First-principles data

Compound	Symmetry	Case	Method	Remark	Result
Ta5S8	-	point defect Mo_Ta (site 1 of 3) in a sheet, 1 in every 10 substituted	DFT (r2SCAN)	-	calculated occupied-unoccupied gap 0.000 eV
AlGa5InSb7	Cm, monoclinic	point defect Al_i⁰, supercell of 28 atoms	MS0	-	calculated occupied-unoccupied gap 0.000 eV
Sn5Ge2Si9	P1, triclinic	point defect V_Sn⁰ (site 5 of 5), supercell of 32 atoms	SG4	-	calculated occupied-unoccupied gap 0.000 eV
MnCaCsCl6	C2, monoclinic	point defect O_Cl (site 1 of 3), 1 in every 18 substituted	GW (G₀W₀@r2SCAN)	-	calculated occupied-unoccupied gap 2.881 eV
Al2Ga6N3As5	P1, triclinic	point defect C_N (site 2 of 3), 1 in every 6 substituted	hybrid DFT (HSE06)	-	calculated occupied-unoccupied gap 0.000 eV
SrAuBiSe3	P21/m	neutral Bi vacancy, 24-atom cell	hybrid DFT (HSE06)	-	calculated occupied-unoccupied gap 0.000 eV
W3Se2Te4	P-6m2, hexagonal	point defect Br_Se, 1 in every 8 substituted	rVV10	-	calculated occupied-unoccupied gap 0.000 eV
Hg3BeSe2Te2	Pmm2, orthorhombic	point defect Sb_Se (next to 4 Hg), 1 in every 8 substituted	DFT (PBEsol)	-	calculated occupied-unoccupied gap 0.000 eV
GeSi4	I41/a	neutral Si vacancy, 40-atom cell	vdW-DF3-opt1	-	calculated occupied-unoccupied gap 0.000 eV
Sn2SiGe3	P1, triclinic	-	DFT (PBEsol)	-	calculated occupied-unoccupied gap 0.000 eV
orthorhombic CuGeO3	Pmma	Te substituting for Cu, 1 in 8	r2SCAN0	not the ground state	calculated occupied-unoccupied gap 1.868 eV; net spin magnetisation per cell 7 Bohr magnetons; largest on-site spin moment 0.822 Bohr magnetons
beta-MoMgO4	-	point defect Ge_O (site 2 of 5), 1 in every 32 substituted	DFT (PBEsol)	-	calculated occupied-unoccupied gap 0.311 eV
InAl3P3As	R3m	neutral In-on-P antisite (next to 1 Al and 3 In), 32-atom cell	DD-PBE0	-	calculated occupied-unoccupied gap 0.000 eV
Bi5SbS4Te5	P3m1, trigonal	point defect Br_S (site 1 of 4), 1 in every 12 substituted	BEEF-vdW	-	calculated occupied-unoccupied gap 0.000 eV
HRhS2	-	P substituting for S (4-fold site) in a sheet, 1 in 16	DFT (LDA)	-	calculated occupied-unoccupied gap 0.000 eV
Sn4CaSe5	Immm, orthorhombic	point defect Sb_Sn (site 2 of 2), 1 in every 12 substituted	BEEF-vdW	-	calculated occupied-unoccupied gap 0.000 eV
GaIn5P2Sb4	Pmm2, orthorhombic	point defect Sn_In (site 4 of 5), 1 in every 10 substituted	DFT (LDA)	-	calculated occupied-unoccupied gap 0.000 eV
BeAs2	C2/c	Pb substituting for As (site 2 of 5), 1 in 16	WC	-	calculated occupied-unoccupied gap 0.000 eV
Ga4Al4AsSb7	P1	neutral Al vacancy (site 3 of 4), 32-atom cell	DFT (LDA)	-	calculated occupied-unoccupied gap 0.000 eV
InSc3Y2N6	Pm, monoclinic	point defect V_Sc⁰ (site 1 of 3), supercell of 24 atoms	hybrid DFT (HSE06)	-	calculated occupied-unoccupied gap 0.000 eV
AlGa2NP2	P3m1, trigonal	-	DFT (LDA)	-	calculated occupied-unoccupied gap 0.000 eV
K2Ag2ZrS4	C2	neutral Zr-on-Ag antisite (site 1 of 2), 36-atom cell	revPBE0	-	calculated occupied-unoccupied gap 1.778 eV; net spin magnetisation per cell 1 Bohr magnetons; largest on-site spin moment 0.183 Bohr magnetons
zircon-type VHoO4	-	-	hybrid DFT (HSE06)	-	calculated occupied-unoccupied gap 0.018 eV; largest on-site spin moment 3.953 Bohr magnetons
Ti4AlN3	P63/mmc	Pd substituting for Al, 12.5% Pd	hybrid DFT (HSE06)	-	calculated occupied-unoccupied gap 0.000 eV
VTa2O6	P42/mnm, tetragonal	point defect F_O (site 2 of 2), 1 in every 24 substituted	DFT (PBEsol)	not the ground state; doubtful: the moment doesn't fit the electron count, so bands are partly filled on this k-mesh	calculated occupied-unoccupied gap 0.000 eV
Cu2ZnGeTe4	I-42m	Nb substituting for Cu, 1 in 8	DFT (r2SCAN)	doubtful: the moment doesn't fit the electron count, so bands are partly filled on this k-mesh	calculated occupied-unoccupied gap 0.000 eV
In2AsSb	I-42d, tetragonal	point defect P_As, 1 in every 8 substituted	OFR2	-	calculated occupied-unoccupied gap 0.063 eV
Al2GaAs2Sb	P1, triclinic	-	DFT (LDA)	-	calculated occupied-unoccupied gap 0.022 eV
SnPbO3	C2/c, monoclinic	point defect N_O (site 1 of 3), 1 in every 24 substituted	hybrid DFT (HSE06)	-	calculated occupied-unoccupied gap 1.486 eV; net spin magnetisation per cell 1 Bohr magnetons; largest on-site spin moment 0.655 Bohr magnetons
MoY3O6	R-3, rhombohedral	-	hybrid DFT (HSE06)	-	calculated occupied-unoccupied gap 3.023 eV; Voigt–Reuss–Hill shear modulus 61.87 GPa; Young's modulus (Voigt–Reuss–Hill average) 164.7 GPa; elastic constant C11 263.9 GPa; elastic constant C12 109.4 GPa; elastic constant C13 130.5 GPa
SnZnPAs	I212121, orthorhombic	point defect Te_As, 1 in every 8 substituted	DFT (LDA)	-	calculated occupied-unoccupied gap 0.000 eV
AlIn5As6	P3m1, trigonal	point defect Al_As⁰ (site 4 of 6), supercell of 36 atoms	DFT (PBEsol)	-	calculated occupied-unoccupied gap 0.000 eV